Formula & Symmetry & Case & Functional & Remark & Result \\
\hline
the gas-phase reaction LaCl3 → LaCl2 + Cl & - & - & ωB97M-V//PBE0-D3(BJ) & not checked against measurements & bond dissociation enthalpy at 298 K 527.1 kJ/mol; Gibbs energy of reaction at 298 K and 1 bar 490 kJ/mol; Gibbs energy of reaction at 500 K and 1 bar 463 kJ/mol; Gibbs energy of reaction at 700 K and 1 bar 436 kJ/mol \\
amorphous SiO2 with 4.1 OH per nm² & - & tetrakis(dimethylamido)hafnium adsorbed on a full inhibitor layer of butanoic acid (bound by nPrCOOH + OH* → C4H7O2* + H2O; 3.4 per nm²), 1.45 nm² cell & r²SCAN+rVV10 & one patch of a glass that a learned potential made; the slab has a lower form & shortest distance from the molecule's Hf to an inhibitor's H 3.13 Å; height of the precursor's Hf above the undisturbed layer's top heavy atom 0.0 Å; net Bader charge of the adsorbed molecule 0.04 e \\
bond-breaking step that turns adsorbed Al(C$_{2}$H$_{5}$)$_{3}$Cl into adsorbed Al(C$_{2}$H$_{5}$)$_{3}$ plus chlorine adatom on Al/Ni-terminated NiAl(110) & - & - & rev-vdW-DF2 & this method puts whole depositions too far uphill & reaction energy (each species adsorbed separately) -0.17 eV \\
AlN & P63mc & Si on Al's site at the threading screw (c-type) dislocation, Burgers vector [0001], line along [0001], lowest core structure found, one defect per 10.0 Å of line & r²SCAN & - & distance from Si to its nearest atom (in the bulk, charge +1) 1.77 Å; Löwdin charge of Si (in the bulk, charge +1) 1.47 e \\